Calculated properties

According to r²SCAN+rVV10, the band of the bend of OH bonded to Si (mixed with the Si-O stretch of OH bonded to Si; motion of the slab's own bonds; the lower in wavenumber of 2 such; one mode per cell) at the reacting site before the step O-H* + SiH2I2 → O-SiH2I* + HI on a-SiO₂ with 4.1 surface OH sites per nm² (in-plane cell area of 1.5 nm²) (remark: not checked against measurements; one small patch, and a learned potential made the glass; less sure, as it couples to atoms that were held) has an I_IR per cell (E ⊥ surface) of 20 km/mol.

According to PBEsol, the band of the umbrella of CH3 bonded to Ge (one mode per cell) at the reacting site after the step SiH3CH3(g) → SiH3* + CH3* (at neighbouring atoms of two dimers in one row (bare Ge and bare Ge)) on otherwise H-covered Si(001)-2×1 (2.4 nm² cell) (remark: not checked against measurements; the product may have lower forms; rough, from few k-points) has an integrated IR absorption intensity per cell, summed over both in-plane polarisations of 6.4 km/mol.